Cu<sub>5</sub>Te<sub>4</sub> [P4mm] / r2SCAN meta-GGA / crystal density 7.10 g/cm3 / formation energy with respect to competing phases 20 meV atom⁻¹ / E<sub>coh</sub> per atom 3.24 eV per atom / Fermi-level density of states 0.43 per eV per atom
Ba3BiC3H3TeIF6 [P3], no spin / rev-vdW-DF2 / crystal density 5.08 g/cm3